Calculated properties

Ni on Al's site in wurtzite AlN [P63mc] (charge +1, spin 1, about C3v symmetry, nucleus: N with 1 Ni at 1.89 Å and 3 Al at 1.90 to 1.94 Å, 1.89 Å from the atom with the most spin, mean of 3 alike) was studied in PBEsol on HSE06 geometries (remark: may be spin-contaminated), where its isotropic ¹⁴N hfcc equals 8.55 MHz, its dipolar hyperfine coupling T of ¹⁴N (A∥ = A_iso + 2T) equals 4.15 MHz, its ¹⁴N quadrupole coupling constant e²qQ/h equals 1.77 MHz and its atomic spin population (Voronoi partitioning) equals 0.231 electrons.
Within HSE06, Be on B's site next to Be on B's site in BN [F-43m] (charge -1, spin 1/2, about C2v symmetry, nucleus: N with 4 B at 1.56 to 1.58 Å, 5.11 Å from the atom with the most spin, mean of 2 alike) is found to have an isotropic ¹⁴N hfcc of 1.69 MHz, a dipolar hyperfine coupling T of ¹⁴N (A∥ = A_iso + 2T) of 1.14 MHz, a ¹⁴N quadrupole coupling constant e²qQ/h of 0.06 MHz, an atomic spin population (Voronoi partitioning) of 0.017 electrons, a net s-electron spin within the atom's projector augmented-wave sphere of 0.001 electrons and a net p-electron spin within the atom's projector augmented-wave sphere of 0.014 electrons.
Within PBEsol on HSE06 geometries, a defect pair of Mn at the Ga position and S at the N position in hexagonal gallium nitride (charge 0, spin 5/2, about Cs symmetry, nucleus: N with 3 Ga at 1.91 Å and 1 Mn at 2.03 Å, 2.03 Å from the atom with the most spin) is found to have an isotropic ¹⁴N hfcc of 0.39 MHz, a dipolar hyperfine coupling T of ¹⁴N (A∥ = A_iso + 2T) of 0.31 MHz, a ¹⁴N quadrupole coupling constant e²qQ/h of -1.51 MHz and an atomic spin population (Voronoi partitioning) of 0.102 electrons.